r2SCAN+rVV10 predicts that SbSeO3F (space group P21/m) has a hole eff. mass (b direction) of 0.53 mₑ, an effective mass of holes at an angle of 4° to [10−1] of 2.9 mₑ and an effective mass of holes at an angle of 17° to [101] of 5.2 mₑ.
r2SCAN+rVV10 predicts that ordered Sr0.5Ca0.5AuBi (space group P-3m1) (remark: metallic, and in good metals electrons carry most of the heat) has a Pugh's ductility index (B/G) of 2.11, a v_l of 2.97 km s⁻¹, a transverse sound velocity of 1.60 km s⁻¹, an average sound speed v_avg of 1.79 km s⁻¹, a Debye temperature of 176 K and a κ_min of 0.37 W/m·K.